non-crystalline Ga-Zn oxide of metal composition Ga:Zn = 2:1, Ga atom (bonded to 4 O at 1.86 to 1.90 Å), defect-free, melt-quenched sample 8
functional: HSE06 on r2SCAN geometries
remark: such values missed their lab check; a learned potential made the glass
quadrupole coupling C_Q of ⁷¹Ga: 18.7 MHz

Ga2O3 in the amorphous state, Ga atom (neighbours O at 1.83, 1.86 and 1.87 Å; H at 1.63 Å; nearest metal Ga at 3.09 Å; 1.63 Å from the defect) at interstitial H (charge -1; as H on metal; nearest metals Ga at 1.6 Å, Ga at 1.8 Å, Ga at 3.3 Å, Ga at 3.3 Å and Ga at 3.4 Å)
functional: HSE06 on r2SCAN geometries
remark: such values missed their lab check; a learned potential made the glass; usually not the lowest form at this charge
quadrupole coupling C_Q of ⁷¹Ga: 14.8 MHz
field-gradient asymmetry η: 0.45

non-crystalline In-Ga oxide of metal composition In:Ga = 1:5, Ga atom (bonded to 4 O at 1.79 to 1.88 Å), defect-free, melt-quenched sample 6
functional: HSE06 on r2SCAN geometries
remark: such values missed their lab check; a learned potential made the glass
quadrupole coupling C_Q of ⁷¹Ga: -15.4 MHz

non-crystalline In-Ga oxide of metal composition In:Ga = 1:2, Ga atom (bonded to 4 O; 3.23 Å from the defect) at interstitial H (charge -1; as a hydroxyl; nearest metals Ga at 2.4 Å, Ga at 2.5 Å, Ga at 2.5 Å, In at 2.9 Å and Ga at 3.2 Å)
functional: HSE06 on r2SCAN geometries
remark: such values missed their lab check; a learned potential made the glass; metals trap two of the electrons, and in HSE06 such forms are almost never as stable as charge +1
quadrupole coupling C_Q of ⁷¹Ga: -15.1 MHz

non-crystalline Ga-Zn oxide of metal composition Ga:Zn = 5:1, Ga atom (bonded to 5 O; 3.94 Å from the defect) at an O vacancy with one H 3.9 Å away (charge -1; as H on metal; the missing O was bonded to 2 Ga and 2 Zn; the metals nearest to the vacant site are Ga at 1.4 Å, Ga at 1.7 Å, Ga at 2.1 Å, Ga at 3.0 Å and Ga at 3.6 Å)
functional: LAK on r2SCAN geometries
remark: such values missed their lab check; a learned potential made the glass; metals trap two of the electrons; the sign means little, as η is near 1
quadrupole coupling C_Q of ⁷¹Ga: 13.8 MHz

amorphous oxide with a metal composition of In:Ga:Zn = 1:4:1, Ga atom (bonded to 4 O; 3.87 Å from the defect) at an O vacancy holding two H (charge +2; as one H on metal and a hydroxyl; the missing O was bonded to 2 Ga and 1 Zn; nearest metals Ga at 1.9 Å, Ga at 2.2 Å, Zn at 2.6 Å, Ga at 3.0 Å and Ga at 3.6 Å)
functional: DFT (r2SCAN)
remark: such values missed their lab check; a learned potential made the glass
quadrupole coupling C_Q of ⁷¹Ga: -18.8 MHz
field-gradient asymmetry η: 0.84